## rhombohedral HgInAsS [R3m, No. 160]
DFT (PBEsol) results
lowest optical phonon at the zone centre (negative if imaginary): 27.98 cm⁻¹

## tetragonal magnesium tin telluride MgSn4Te5 [I4/m, No. 87]
DFT (PBEsol) results
lowest optical phonon at the zone centre (negative if imaginary): 42.05 cm⁻¹

## RhPdIn2 [Fm-3m]
DFT (PBEsol) results
lowest optical phonon at the zone centre (negative if imaginary): 105.9 cm⁻¹

## rhombohedral Au-Mg-Ga compound AuMg5Ga4 [R-3m, No. 166]
DFT (PBEsol) results
lowest optical phonon at the zone centre (negative if imaginary): 31.87 cm⁻¹

## tetragonal Mn-Ni-Al compound MnNiAl2 [P4/mmm, No. 123]
DFT (PBEsol) results
lowest optical phonon at the zone centre (negative if imaginary): 184.3 cm⁻¹

## SrAl2P2 [P63/mmc]
PBEsol+D3 results
lowest optical phonon at the zone centre (negative if imaginary): 52.03 cm⁻¹

## monoclinic C10H24N2NiO6 [C2, No. 5], 1 GPa
rVV10 results
lowest optical phonon at the zone centre (negative if imaginary): -27.68 cm⁻¹

## tetragonal Pt-Co-Al compound Pt2CoAl4 [P4/mmm, No. 123]
HISS results
lowest optical phonon at the zone centre (negative if imaginary): 110.9 cm⁻¹

## hexagonal Ti-Co compound Ti3Co13 [P-6m2, No. 187]
MACE-MPA-0 (machine-learned potential) results
lowest optical phonon at the zone centre (negative if imaginary): 85.30 cm⁻¹

## monoclinic rubidium ruthenium oxide Rb4RuO4 [C2/m, No. 12]
MACE-MPA-0 (machine-learned potential) results
lowest optical phonon at the zone centre (negative if imaginary): 71.28 cm⁻¹

## monoclinic barium calcium tantalum sulfide Ba2CaTaS6 [C2/m, No. 12]
SevenNet-0 (machine-learned potential) results
lowest optical phonon at the zone centre (negative if imaginary): 33.12 cm⁻¹

## Nb2CrMn3Ir6 [C2/m]
PET-OMat-S (machine-learned potential) results
lowest optical phonon at the zone centre (negative if imaginary): 75.24 cm⁻¹